Calculated properties

When the (110) surface of Ni3Ga4 [C2/m] (10.9 Å film) is calculated with MACE-MPA-0 (machine-learned potential), the surface energy is 1.1 J/m².